Simulation summary

CsCl-type PdIn by HSEsol -> Debye temp. 255 K